First-principles data

At the GFN1-xTB (tight binding) level, bcc Sn [Im-3m] shows a total energy relative to the beta-tin structure of -482.1 meV atom⁻¹.